Calculated properties

Calculations on the reaction Ru(C6H6)(chd)* → Ru(cyclo[CH2CHCHCHCHCH])(C6H6)* + H* on Ru(0001) precovered with 7.5 CO per nm² (1.59 nm² cell, chd: 1,3-cyclohexadiene) with harmonic transition-state theory on RPBE//rev-vdW-DF2 (remark: any barrier to entering the layer is left out; may be too fast, as any rise to the separated fragments isn't counted) yield a log₁₀ of the reaction probability per gas-surface collision at 300 °C, without blocking by the layer of -17.4.